Calculated properties

We ran DFT-HSE06 on Mg2HfGeO6 [R3] (R3 order with 100% unlike pairs) and found that its energy difference ΔE with respect to the R3 arrangement having 46% dissimilar-atom pairs is -0.426 meV/atom.